Calculated properties

γ-AlBaF5 | DD-RSH-CAM with spin-orbit coupling | computed excess of the least direct gap over the band gap by DD-RSH-CAM: 0.00 eV
langasite-type TaGa3Sr3Si2O14 | DD-RSH-CAM with spin-orbit coupling | computed excess of the least direct gap over the band gap by DD-RSH-CAM: 0.10 eV
trigonal Nb4Ra5O15 (space group P-3m1) | DD-RSH-CAM with spin-orbit coupling | computed excess of the least direct gap over the band gap by DD-RSH-CAM: 0.03 eV
rhombohedral AlSmH6 (space group R-3m) | DD-RSH-CAM (remark: 4f levels left out) | computed excess of the least direct gap over the band gap by DD-RSH-CAM: 0.66 eV
trigonal BaK2O2 (space group P-3m1) | DD-RSH-CAM with spin-orbit coupling | computed excess of the least direct gap over the band gap by DD-RSH-CAM: 0.43 eV
chalcopyrite-ordered Ga2SbAs | DD-RSH-CAM with spin-orbit coupling | computed excess of the least direct gap over the band gap by DD-RSH-CAM: 0.00 eV
zircon-type ScAsO4 (space group I41/amd) | DD-RSH-CAM with spin-orbit coupling | computed excess of the least direct gap over the band gap by DD-RSH-CAM: 0.00 eV
sulvanite Cu3VS4 (space group P-43m) | DD-RSH-CAM with spin-orbit coupling | computed excess of the least direct gap over the band gap by DD-RSH-CAM: 0.22 eV